Computed values

When the etch step (*O)2SnF2 + H2O(g) → (*O)SnF2(OH) + *OH (H2O breaking the Sn-O back bond; once the site has reacted with 1 HF; Sn in place of the reacting Si atom; the site also has a dative bond to *OH) on hydroxylated (101) face of α-cristobalite (SiO2) bearing 4.9 Q³ silanols per nm² (1.63 nm² slab model) is calculated with HSE06-D3(BJ)//r2SCAN+rVV10 (remark: not checked against measurements), the binding energy of the reactant to the surface (negative if bound) is -0.99 eV and the product energy relative to the separated reactants is -0.21 eV.
We ran HSE06-D3(BJ)//r2SCAN+rVV10 with a ωB97M-V cluster correction on the etch step (*Ge)SiF3 + HF(g) → *GeH + SiF4(g) (HF breaking the last Si-Ge back bond; once the site has reacted with 2 F2) on Si0.5Ge0.5(100)(2×1) with one F per dimer atom (site with one Si atom initially bonded to three F (1.56, 1.59, 1.59 Å) and one Ge (2.36 Å), 1.22 nm² surface cell) (remark: not checked against measurements; one random arrangement of the alloy) and found that its initial-state adsorption energy E_ads (negative values indicate binding) is -0.43 eV.
When the reaction SiH2Cl2(g) → SiHCl2* + H* (dissociative adsorption) at two neighbouring rebonded atoms at a step's foot (bare Si and bare Si) on otherwise H-passivated Si(001)-2×1 surface with rebonded SB steps (lateral cell area of 4.73 nm²) is calculated with RPBE//r2SCAN+rVV10 (remark: not checked against measurements), the binding energy before reaction (negative if bound) is 0.16 eV and the reaction energy from separated reactants to product is -1.99 eV.
We ran HSE06-D3(BJ)//r2SCAN+rVV10 on the ligand transfer F* + SiCl4 → Cl* + SiFCl3, which hands Cl to a top Al atom (originally bonded to 6 F; already with 2 Cl in place of as many F) on 6-coordinate surface site on α-AlF3(01-12) (A = 1.92 nm² per surface cell) (remark: not checked against measurements) and found that its initial-state adsorption energy E_ads (negative values indicate binding) is -0.65 eV.
We ran ωB97M-V//r2SCAN+rVV10 with a CCSD(T) cluster correction on the reaction C2H2(g) → C2H2* (addition to dangling bonds; one C atom bonds to the bare site) at a bare Si atom at a step's edge on otherwise hydrogen-covered (000-1) face of 4H-SiC with bilayer steps (H adsorbed on a neighbouring Si atom, 2.62 nm² slab cell) (remark: not checked against measurements) and found that its binding energy before reaction (negative if bound) is -0.26 eV and its reaction energy from separated reactants to product is -1.14 eV.
We ran RPBE//r2SCAN+rVV10 on the reaction NH3(g) + CH3* → NH2* + CH4(g) (exchange with a surface group; the molecule's H atom bonds to the surface group's C atom, and the rest of the molecule stays on the surface) at a surface Ga atom on Al-substituted GaN(0001) (one Al at the closest equivalent top-layer position with no bond to the reaction site, surface otherwise H-covered) (θ_H = 0.75 ML, neighbouring Ga site occupied by H, cell area 1.05 nm²) (remark: not checked against measurements) and found that its binding energy before reaction (negative if bound) is -1.19 eV, its energy of the separated products relative to the separated reactants is -0.69 eV and its reaction energy from separated reactants to adsorbed products, before desorption is -0.03 eV.
When the ligand transfer O* + CCl4 → O-CCl3* + Cl*, which hands Cl to a top Zr atom (originally bonded to 6 O) on unmodified (-111) face of monoclinic-phase ZrO2 (A = 1.33 nm² per surface cell) is calculated with r2SCAN+rVV10 (remark: not checked against measurements), the initial-state adsorption energy E_ads (negative values indicate binding) is -0.81 eV.
When the reaction HfCl4 → HfCl3* + Cl* (dissociative adsorption) on bare AlN film surface, (10-10) orientation (lateral cell area of 0.93 nm²) is calculated with r2SCAN+rVV10 (remark: not checked against measurements), the binding energy before reaction (negative if bound) is -5.15 eV.
When the ligand transfer F* + BBr3 → Br* + BFBr2, which hands Br to a top Hf atom (originally bonded to 5 F and 3 O) on fluorinated m-HfO2(-111) with 18.3 F/nm² (A = 1.31 nm² per surface cell) is calculated with HSE06-D3(BJ)//r2SCAN+rVV10 (remark: not checked against measurements; the starting site has a lower form; the surface is metastable, as it has a lower form), the initial-state adsorption energy E_ads (negative values indicate binding) is -0.59 eV and the energy change of reaction at infinite separation of reactants and products, using the lowest-energy form of the surface found is -0.33 eV.
We ran rev-vdW-DF2//r2SCAN+rVV10 on the reaction BH3(g) → BH2* + H* (dissociative adsorption) at the two atoms of one dimer (bare Ge and bare Ge) on clean Ge(001) 2×1 (lateral cell area of 2.56 nm²) (remark: not checked against measurements) and found that its binding energy before reaction (negative if bound) is -1.18 eV.
We ran rev-vdW-DF2//r2SCAN+rVV10 on the reaction SiH2Cl2(g) → SiH2Cl* + Cl* (dissociative adsorption; SiH2Cl goes to the P atom and Cl to the Si atom) at the two atoms of one dimer (bare Si and bare P) on otherwise H-covered Si(001)-2×1 (2.36 nm² cell) (remark: not checked against measurements) and found that its binding energy before reaction (negative if bound) is -0.35 eV and its reaction energy from separated reactants to product is -0.71 eV.
We ran HSE06-D3(BJ)//r2SCAN+rVV10 on the reaction N-H* + WF6 → N-WF5* + HF (first ligand exchange) on β-Si3N4(0001) with mixed NH2 (6.0 per nm²) and NH (6.0 per nm²) termination (lateral cell area of 1.50 nm²) (remark: not checked against measurements; other bonds change too) and found that its binding energy before reaction (negative if bound) is -1.08 eV, its energy of the separated products relative to the separated reactants is -1.00 eV, its reaction energy from separated reactants to adsorbed products, before desorption is -0.88 eV and its E_des of the gaseous product is -0.12 eV.
We ran rev-vdW-DF2//r2SCAN+rVV10 on the reaction O-H* + Hf(NMe2)4 → O-Hf(NMe2)3* + HNMe2 (first ligand exchange) on hydroxylated MgO(111) whose bridging OH density is 13.1 nm⁻² (lateral cell area of 0.91 nm²) (remark: not checked against measurements) and found that its binding energy before reaction (negative if bound) is -0.82 eV, its energy of the separated products relative to the separated reactants is -1.72 eV, its energy of the separated products relative to the separated reactants, at the best site found is -1.79 eV and its reaction energy from separated reactants to adsorbed products, before desorption is -1.66 eV.
We ran RPBE//r2SCAN+rVV10 on the etch step CF4(g) → CF3 (on 1 O) + F (on 1 Ti) (CF4 breaking its C-F bond) on unmodified anatase TiO2(101) (A = 1.16 nm² per surface cell) (remark: not checked against measurements) and found that its initial-state adsorption energy E_ads (negative values indicate binding) is 0.18 eV and its reaction energy relative to the separated reactants is -0.41 eV.
When the reaction PH3(g) + H* → PH2* + H2(g) (exchange with a surface group; the molecule's H atom bonds to the surface group's H atom, and the rest of the molecule stays on the surface) at a surface P atom on H-covered In0.5Ga0.5P(001)-2×2 (1.28 nm² periodic cell with one H atom on every dimer) is calculated with ωB97M-V//r2SCAN+rVV10 (remark: not checked against measurements; one random arrangement of the alloy), the binding energy before reaction (negative if bound) is -0.42 eV, the energy of the separated products relative to the separated reactants is 0.69 eV, the reaction energy from separated reactants to adsorbed products, before desorption is 0.65 eV and the E_des of the gaseous product is 0.05 eV.
We ran rev-vdW-DF2//r2SCAN+rVV10 on the reaction O-H* + SiMe3(NMe2) → O-SiMe3* + HNMe2 (first ligand exchange) on GaAs(110) surface terminated by one OH per top-layer Ga and one H per top-layer As (lateral cell area of 1.35 nm²) (remark: not checked against measurements) and found that its binding energy before reaction (negative if bound) is -0.68 eV, its energy of the separated products relative to the separated reactants is -0.90 eV, its reaction energy from separated reactants to adsorbed products, before desorption is -1.28 eV and its E_des of the gaseous product is 0.38 eV.
We ran ωB97M-V//r2SCAN+rVV10 on the reaction HfCl4 → HfCl3* + Cl* (dissociative adsorption) on bare GaN film surface, (10-10) orientation (lateral cell area of 0.99 nm²) (remark: not checked against measurements) and found that its binding energy before reaction (negative if bound) is -4.16 eV and its reaction energy from separated reactants to product is -3.87 eV.
We ran RPBE//r2SCAN+rVV10 on the reaction O-H* + ZrCl4 → O-ZrCl3* + HCl (first ligand exchange) on hydroxylated wurtzite ZnO(10-10), with 3.0 terminal OH, 3.0 bridging OH and 3.0 H2O per nm² (1.34 nm² cell) (remark: not checked against measurements; other bonds change too) and found that its binding energy before reaction (negative if bound) is -0.38 eV, its energy of the separated products relative to the separated reactants is 0.27 eV, its reaction energy from separated reactants to adsorbed products, before desorption is 0.68 eV and its E_des of the gaseous product is -0.42 eV.
When the reaction SiH2Cl2(g) → SiH2Cl* + Cl* (dissociative adsorption) at the two atoms of one dimer (bare Ge and bare Ge) on otherwise H-covered Si0.75Ge0.25(001)-2×1, strained to the lattice of Si (−1.0%) (2.36 nm² cell) is calculated with rev-vdW-DF2//r2SCAN+rVV10 (remark: not checked against measurements; one random arrangement of the alloy), the binding energy before reaction (negative if bound) is -0.39 eV and the reaction energy from separated reactants to product is -1.38 eV.
When the reaction O-Sn(iPr)(NMe2)2* + H2O → O-Sn(iPr)(NMe2)(OH)* + HNMe2 (co-reactant's ligand exchange; following O-H* + Sn(iPr)(NMe2)3 → O-Sn(iPr)(NMe2)2* + HNMe2; the grafted Sn is bonded to two O of the surface) on non-crystalline InGaZnO4 with 6.9 surface OH per nm² (lateral cell area of 1.16 nm²) is calculated with r2SCAN+rVV10 (remark: not checked against measurements; one patch of a glass that a learned potential made), the binding energy before reaction (negative if bound) is -0.87 eV, the energy of the separated products relative to the separated reactants is -0.29 eV, the energy of the separated products relative to the separated reactants, at the best site found is -0.48 eV, the reaction energy from separated reactants to adsorbed products, before desorption is -0.68 eV and the E_des of the gaseous product is 0.39 eV.